Calculated properties

- Pb5Si3 (Amm2): PBEsol lowest optical phonon at the zone centre (negative if imaginary) -27.76 cm⁻¹
- KTlO2 (R3m): r2SCAN lowest optical phonon at the zone centre (negative if imaginary) 93.25 cm⁻¹, mean lattice thermal conductivity at 300 K 5.502 W/(m K), lattice thermal conductivity across the c axis at 300 K 6.444 W/(m K), lattice thermal conductivity along the c axis at 300 K 3.618 W/(m K), mean lattice thermal conductivity at 300 K with a single isotope of each element 5.518 W/(m K)